Within r2SCAN + SOC, holes in the valence band of rhombohedral K$_2$LiAlH$_6$ in #166 is found to have a Seebeck coefficient at 300 K and a carrier concentration of 1e+18 cm⁻³ of 576 μV/K, a Seebeck coefficient at 300 K and a carrier concentration of 1e+19 cm⁻³ of 379 μV/K, a Seebeck coefficient at 300 K and a carrier concentration of 1e+20 cm⁻³ of 191 μV/K and a Seebeck coefficient at 300 K and a carrier concentration of 1e+21 cm⁻³ of 63 μV/K.